First-principles data

Formula; Space group; Functional; Result
C20H22Ag2F12O4S4; P-1, no. 2; r2SCAN+rVV10; "first-neighbor distance r(H–C) 1.08 Å; first-neighbor distance r(C–O) 1.25 Å; first-neighbor distance r(C–F) 1.34 Å; first-neighbor distance r(C–S) 1.82 Å; first-neighbor distance r(Ag–O) 2.35 Å"
Ti4CuC3; P63/mmc, no. 194; r²SCAN; "first-neighbor distance r(Ti–C) 2.08 Å; first-neighbor distance r(Ti–Cu) 2.69 Å"
MgZr2S4; P2/m, no. 10; r²SCAN; "first-neighbor distance r(Zr–S) 2.58 Å; first-neighbor distance r(Mg–S) 2.59 Å"
SrPuO3; Imma; r²SCAN; "first-neighbor distance r(Pu–O) 2.22 Å; first-neighbor distance r(Sr–O) 2.52 Å"
Cs3KW2S8; P-3m1, no. 164; r2SCAN+rVV10; "first-neighbor distance r(W–S) 2.16 Å; first-neighbor distance r(K–S) 3.02 Å; first-neighbor distance r(Cs–S) 3.47 Å"
NiAs-type iron mononitride; -; r²SCAN; first-neighbor distance r(Fe–N) 2.06 Å
Tl6TaVS8; P-43m, no. 215; r2SCAN+rVV10; "first-neighbor distance r(V–S) 2.16 Å; first-neighbor distance r(Ta–S) 2.28 Å; first-neighbor distance r(Tl–S) 3.09 Å"
Nb14MoIr; P4/mmm, no. 123; r²SCAN; "first-neighbor distance r(Nb–Mo) 2.81 Å; first-neighbor distance r(Nb–Ir) 2.82 Å; shortest Nb–Nb distance 2.82 Å"
RbSe3S; P-1, no. 2; r2SCAN+rVV10; "first-neighbor distance r(Se–S) 2.09 Å; shortest Se–Se distance 2.31 Å; first-neighbor distance r(Rb–Se) 3.43 Å"
GaPuO3; Pnma, no. 62; r2SCAN+U; "first-neighbor distance r(Ga–O) 1.96 Å; first-neighbor distance r(Pu–O) 2.37 Å"
Sr2Ni3ZnAs4; P-4m2, no. 115; r²SCAN; "first-neighbor distance r(Ni–As) 2.40 Å; first-neighbor distance r(Zn–As) 2.54 Å; first-neighbor distance r(Sr–As) 3.21 Å"
Ag5Zn2; C2/c, no. 15; r²SCAN; first-neighbor distance r(Ag–Zn) 2.76 Å
Sr2LaPd4Ge4; Immm, no. 71; r²SCAN; "shortest Ge–Ge distance 2.46 Å; first-neighbor distance r(Pd–Ge) 2.50 Å; first-neighbor distance r(Sr–Ge) 3.26 Å; first-neighbor distance r(La–Pd) 3.28 Å"
CrCo5Ir6; Immm, no. 71; r²SCAN; "first-neighbor distance r(Co–Ir) 2.59 Å; first-neighbor distance r(Cr–Ir) 2.61 Å"
MgPd4PtSb; P4/mmm, no. 123; r²SCAN; "first-neighbor distance r(Pd–Sb) 2.65 Å; first-neighbor distance r(Mg–Pd) 2.79 Å; first-neighbor distance r(Pd–Pt) 2.79 Å"
Ni3Cu2Al2; C2/m, no. 12; r²SCAN; "first-neighbor distance r(Ni–Al) 2.43 Å; shortest Cu–Cu distance 2.51 Å"
Zr2CoCu; Fm-3m, no. 225; r²SCAN; "first-neighbor distance r(Zr–Co) 2.80 Å; first-neighbor distance r(Zr–Cu) 2.80 Å"
Mg2Zn2Ga7; C2/m, no. 12; r²SCAN; "shortest Zn–Zn distance 2.59 Å; shortest Ga–Ga distance 2.60 Å; first-neighbor distance r(Zn–Ga) 2.63 Å; first-neighbor distance r(Mg–Ga) 2.78 Å"
CsRb2LiBr4; Cmcm, no. 63; r2SCAN+rVV10; "first-neighbor distance r(Li–Br) 2.49 Å; first-neighbor distance r(Rb–Br) 3.29 Å; first-neighbor distance r(Cs–Br) 3.68 Å"
Rb2NaIrO6; Fm-3m, no. 225; r²SCAN; "first-neighbor distance r(Ir–O) 1.84 Å; first-neighbor distance r(Na–O) 2.38 Å; first-neighbor distance r(Rb–O) 2.99 Å"
LiTlPb2I6; R3; r2SCAN+rVV10; "first-neighbor distance r(Li–I) 3.01 Å; first-neighbor distance r(Pb–I) 3.17 Å; first-neighbor distance r(Tl–I) 3.36 Å"
Hf2Pd9Ga; P4/mmm; r²SCAN; "first-neighbor distance r(Pd–Ga) 2.76 Å; shortest Pd–Pd distance 2.76 Å; first-neighbor distance r(Hf–Pd) 2.77 Å"
Tl4HgPu3O12; Im-3m; r²SCAN; "first-neighbor distance r(Pu–O) 1.91 Å; first-neighbor distance r(Hg–O) 2.39 Å; first-neighbor distance r(Tl–O) 3.04 Å"
La3MnWO6S3; P63/m; r²SCAN; "first-neighbor distance r(W–O) 1.93 Å; first-neighbor distance r(Mn–S) 2.41 Å; first-neighbor distance r(La–O) 2.44 Å"